DFT results

crystal & space group & case & theory & result \\
\hline
TiIrSi & Pnma & - & DFT-PBE & density 10.11 g/cm³; energy above competing phases -230 meV/atom; cohesive energy 6.72 eV/atom; states at Fermi level 0.82 per eV per atom \\
NbNi2B2C & I4/mmm & - & DFT-PBE & density 6.87 g/cm³; energy above competing phases 305 meV/atom; cohesive energy 6.30 eV/atom; states at Fermi level 0.98 per eV per atom \\
Ta4VSi3 & I4/mcm & no spin & DFT-PBE & density 11.61 g/cm³; cohesive energy 7.05 eV/atom; states at Fermi level 0.46 per eV per atom \\
BiSbF6 & Cm & - & PBE0 & computed least direct gap 7.07 eV; density 5.45 g/cm³; energy above competing phases 38 meV/atom \\
Ni4ZnIn & Amm2 & - & DFT-r2SCAN & largest atomic moment 0.31 μB; magnetisation 0.10 T; size of the spin polarisation at Fermi level 46 %; lead of parallel spins over the best other order 4 meV per magnetic atom \\
HfZrCu2P2 & P-3m1 & - & DFT-r2SCAN & shear modulus 96 GPa; Young's modulus 242 GPa \\
vanadium carbide & P6_3/mmc & - & DFT-r2SCAN & bulk modulus 319 GPa \\
Bi3O2ClF4 & P-1 & - & r2SCAN+rVV10 & volume 16.7 Å³ per atom \\